Calculated properties

compound  space group  functional  net magnetization [μB/atom]
K3TlPu2Se6  C2/m  r2SCAN+rVV10  0.67